Calculated properties

sodium-doped CdTe (F-43m) with a dopant concentration of 9.0×10²⁰ atoms/cm³ (6.25% of the cadmium replaced) (neutral dopant repeated periodically, cell clamped at the dopant-free r2SCAN+rVV10 lattice, SO coupling ignored) was studied in TASK on r2SCAN geometries (remark: the same calculation in HSE06 missed its lab check), where its calculated change in the band gap (undoped host with as many holes in jellium) equals 0.033 eV, its rise of the absorption edge (undoped host with as many holes in jellium) equals 0.393 eV, its optical effective mass (undoped host with as many holes in jellium) equals 0.646 m_e and its unscreened plasma energy (undoped host with as many holes in jellium) equals 1.39 eV. 4-atom magnesium cluster on the (110) surface of tantalum (lowest-energy 3D or upright configuration) was studied in r2SCAN+rVV10, where its shortest Mg-Mg distance within the cluster equals 3.05 Å, its shortest distance to a surface Ta atom equals 2.92 Å, its net Bader charge on the cluster equals 2.64 e, its net Hirshfeld spin moment on the cluster equals 0.8 μB and its adhesion energy against the free cluster frozen in this shape (positive if bound) equals 6.22 eV. A Ru-vacancy complex in Nb (at the energy minimum of the migration path) was studied in RPBE (remark: the same calculation in PBEsol missed its lab check), where its relaxation volume equals -13.3 Å³. Within RPBE, substitutional Cl on an Mo site at the coincidence interface between tetragonal MoSi2(110) and TiN(001) (1.06 nm² of interface per solute atom, surface cell ratio 6:12, relative rotation 1.7°, residual TiN strain 2.7% / -3.8%) (remark: the same calculation in r2SCAN missed its lab check; an idealized interface, with no sites tried inside the TiN; a lower, rearranged form on a fracture surface isn't counted) is found to have a Rice-Wang change in the work of separation per solute atom (negative if embrittling) (solute on the MoSi2 fracture surface) of -2.18 eV. Within LAK ΔSCF on r2SCAN geometries, the O atom (of those within 4 Å) whose 1s level changes most at interstitial H (charge -1) in a-InZnO (In:Zn = 1:1) (remark: not checked against measurements; a learned potential made the glass; without the cell's charged background, about 0.2 eV higher per unit of positive charge; some sites may ionize in a larger cell; some sites aren't minima in HSE06; some sites include a lasting rearrangement of the glass; most sites probably have a lower form) is found to have a core-level O 1s binding-energy shift (relative to its element's mean in the defect-free film, mean over 29 sites) of -0.35 eV, a core-level O 1s binding-energy shift (relative to its element's mean in the defect-free film, lowest of 29 sites) of -1.13 eV, a core-level O 1s binding-energy shift (relative to its element's mean in the defect-free film, highest of 29 sites) of 0.35 eV, a core-level O 1s binding-energy shift (relative to its element's mean in the defect-free film, mean over the 4 sites where it's bonded to 2 In and 1 Zn) of -0.54 eV, a core-level O 1s binding-energy shift (relative to its element's mean in the defect-free film, mean over the 5 sites where it's bonded to 2 In and 2 Zn) of -0.31 eV and a core-level O 1s binding-energy shift (relative to its element's mean in the defect-free film, mean over the 6 sites where it's bonded to 3 In) of -0.54 eV. Within HSE06 hybrid DFT, a complex of a N-on-O substitution and a N-on-O substitution in anatase TiO2 (charge -1, spin 1/2, about C1 symmetry, nucleus: O with 3 Ti at 1.92 to 2.00 Å, 2.75 Å from the atom with the most spin) (remark: this charge is never the stable one) is found to have a net p spin on the atom (in its PAW sphere) of 0.029 electrons. The reaction Si-O + H2O → Si-OH + H-O of one molecule with one Si-O bond in vitreous TiSi2O6 (averaged over 3 representative bonds) was studied in r2SCAN on r2SCAN+rVV10 geometries (remark: barely checked against measurements; a learned potential made the glass; probably about 0.2 eV too low, to judge by coupled cluster on molecules; the search is unsure in glasses with a metal; at some sites the attacked bond doesn't fully break; at some sites a higher saddle may lie on the way; at some sites it includes the molecule's move from another atom, where it may react more easily), where its activation barrier (from the molecule's lowest state beside the bond) equals 1.76 eV. A K-on-Mo substitution in 2H-MoTe2 was studied in r2SCAN+rVV10 with HSE06 band edges, where its zero phonon line (hole capture at charge -2) equals 0.73 eV, its relaxation energy (hole capture at charge -2) equals 0.07 eV and its emission width at 300 K (hole capture at charge -2) equals 0.14 eV. Within rev-vdW-DF2, solid Ho(bipy)(hfac)3 (disordered molecular crystal modeled as ordered, space group P21/c, 8 formula units in the primitive cell) is found to have a density of 2.093 g/cm³ and a lattice constant along the unique axis of 18.815 Å. Within r2SCAN meta-GGA, interstitial Ag in zinc-blende ZnS (F-43m) is found to have a Bader charge of the Ag atom (defect charge +1) of 0.33 e and a Bader charge of the Ag atom (defect charge -1) of 0.33 e. Within PBEsol on HSE06 geometries, La on Zr's site next to Sr on Hf's site in HfZrO4 (Pc) (polar orthorhombic phase, Hf and Zr in alternate (001) planes, charge 0, spin 1/2, about C1 symmetry, nucleus: Zr with 8 O at 2.03 to 2.59 Å, 2.2 Å from the atom with the most spin) (remark: the defect's images may have set the spin's place; the isotropic part lacks core polarization) is found to have an axial ⁹¹Zr hyperfine coupling b (A∥ = a + 2b) of 0.35 MHz. An ordered monolayer of the amine C12H27N (R-NH2 → RNH2*, R = dodecyl) on bare monoclinic ZrO2(001) was studied in r2SCAN+rVV10 on rev-vdW-DF2 geometries (remark: this kind of calculation missed its lab check; at one density or more, includes a rearrangement of the surface), where its packing density with the lowest energy per molecule (out of 2.48 and 3.73) equals 2.48 molecules/nm². Within HSE06 hybrid DFT, a complex of an As-on-Ge substitution and a missing O atom in rutile GeO2 (charge 0, spin 1/2, about Cs symmetry, nucleus: O with 2 Ge at 1.82 to 1.86 Å and 1 As at 1.99 Å, 4.59 Å from the atom with the most spin) (remark: this charge is never the stable one) is found to have a principal ¹⁷O hyperfine value (smallest in size) of -29.8 MHz, a principal ¹⁷O hyperfine value (middle in size) of -30.0 MHz, a principal ¹⁷O hyperfine value (largest in size) of -50.1 MHz and a core-polarization part of the isotropic ¹⁷O hyperfine coupling of 5.07 MHz. Within LAK on r2SCAN geometries, a Ga atom (bonded to 4 O at 1.83 to 1.89 Å) (the 3rd highest in coupling of 3 such) in a-GaZnO (Ga:Zn = 2:1) (pristine structure from quench run 7) (remark: such values missed their lab check; a learned potential made the glass) is found to have a quadrupole coupling C_Q of ⁷¹Ga of -9.9 MHz. atomic N adsorbed on GaN(10-10), with one NH2 on each top Ga and one H on each top N (coverage 1.01 per nm², reacted: N2H2 (with NH2 from the surface, on Ga)) was studied in ωB97M-V//r2SCAN+rVV10 (remark: not checked against measurements; other products may be lower), where its reactive adsorption energy from the gas (negative if exothermic) equals -2.44 eV. CH3CH(CH3)OH(ads) → CH3C(CH3)OH(ads) + H(ads) on Rh(111) at a Cl precoverage of 6.0 nm⁻² (slab area 1.01 × 10⁻¹⁴ cm² per cell) was studied in RPBE//rev-vdW-DF2 (remark: the barrier may be too high, as the path starts above the reactants' lowest state; the barrier may be too low, as DFT didn't follow the whole path; any barrier to entering the layer is left out), where its energy of the transition state relative to the gas-phase reactant equals 1.34 eV. Within r2SCAN-D4//ωB97X-D3(BJ), the reactant complex (RC) for the ligand-exchange reaction TiH2Br2 + BH3 → TiH3Br + BH2Br in the gas phase (total electron spin 0) (remark: not checked against measurements) is found to have an enthalpy at 298 K relative to the separated reactants of -242.1 kJ/mol. Within HSE06//r2SCAN+rVV10, the reaction H2O(g) → O(surface) + H2(g) on O-adsorbed GaAs(110) (θ = 4.4 O/nm², initially adsorbate-free surface) (periodic surface cell, 1.35 nm² in area) (remark: r2SCAN+rVV10 missed its lab check on metals; a rebuilt layer, which a real surface needn't reach) is found to have a mean reaction energy (from zero up to this coverage) of 0.21 eV. A Si atom (bonded to 1 H at 1.72 Å and 4 Si at 2.33 to 2.53 Å; bonded to the added H; 7.4 Å into the Si from the Si/SiO2 interface at the channel's upper face) at interstitial H (charge -1; 7.4 Å into the Si from the Si/SiO2 interface at the channel's lower face) in a stack of ZrO2/SiO2 on Si(001) was studied in HSE06 hybrid DFT (remark: one small model of the interface), where its intrinsic-atomic-orbital (IAO) charge of Si (ground state) equals 0.07 e. Within DFT (PBEsol), O diffusion along the Σ9 (111)/(-1-15)[1-10] asymmetric tilt grain boundary in fcc Cu (remark: the same calculation in r2SCAN missed its lab check) is found to have an activation energy including any defect formation (along [1-10]) of 0.20 eV, an activation energy including any defect formation (along [11-2]) of 1.53 eV, an activation energy in the easiest direction minus the bulk's of -0.37 eV and an activation energy in the easiest direction minus the bulk's, plus the segregation energy of -1.22 eV. Within rev-vdW-DF2, the band of the O-H stretch of weakly hydrogen-bonded OH bonded to Si (2 modes per cell) at the reacting site before the step O-MoCl4* + BEt3 → O-MoEtCl3* + BEt2Cl (earlier: MoCl5 binds at O-H and loses Cl as HCl) on (101) surface of α-cristobalite SiO2 with 4.9 Q³ silanols/nm² (computational cell 1.6 nm² in area) (remark: such values missed their lab check in r2SCAN+rVV10) is found to have a harmonic wavenumber (intensity-weighted mean) of 3530 cm-1. Within rev-vdW-DF2, C2H5/Ir(100) (remark: this method missed its lab check) is found to have a formation energy (against CH4(g) and H2(g)) of 0.62 eV. Within DLPNO-CCSD(T)/CBS//B3LYP-D4 plus ωB97M-V/SMD solvation, the aqueous oxidation of the Si-H bond of SiH(GeH3)(OH)-H (a cluster model of SiGe) by HO2⁻ (3 further explicit waters, etchant at 1 mol/L, multistep oxidation) (remark: this method missed its lab check) is found to have a Gibbs energy barrier at 25 °C (largest rise from the reactants or any minimum reached first) of 50.7 kJ/mol and a log10 of the Eyring rate per bond in s⁻¹ (25 °C, 1 mol/L of etchant) of 3.9. NH2OH + SiH2(OH)(PH2) → SiH2(OH)(ONH2) + PH3 (in water) (undissociated solutes at 1 mol L⁻¹ in pure water, no explicit solvent molecules) was studied in LC-ωPBE-D3(BJ)/SMD//B3LYP-D4 (remark: checked against only a few measurements), where its Gibbs energy of reaction at 25 °C equals -66.1 kJ/mol.